RbCdSb (P4/nmm), (001) in-plane biaxial strain of +2.4% by DFT (r2SCAN) (remark: doubtful) -> energy relative to the unstrained cell 5.092 meV/atom
LiInTe$_2$ (P3m1) by PET-MAD-S 1.6 (machine-learned potential) -> bulk modulus 24 GPa
Sc$_2$Ag$_5$Al (R$\bar{3}$m) by RPBE -> density of states within about 0.2 eV of the Fermi level 0.611 states/eV per atom
EuIr$_2$Ga$_3$ (Cmcm) by PBE+U -> net moment 1.2 μB per atom